Compound & Space group & Case & Theory & Remark & Result \\
\hline
NbMoS3Se & - & sheet, -0.75% uniaxial strain along a shortest lattice vector & r2SCAN+rVV10 & doubtful & work function 6.14 eV \\
Hf3Zr3N4O6 & Cm & - & MACE-MPA-0 (machine-learned potential) & - & lowest optical phonon at the zone centre (negative if imaginary) 90.74 cm⁻¹ \\
GeSiO$_4$ & P-42$_1$m & - & HSE06@PBE & - & calculated smallest direct gap 4.555 eV \\
Nb3FeAl2C & Fd-3m & - & PBE & - & largest spin moment on one atom 0.000 μB \\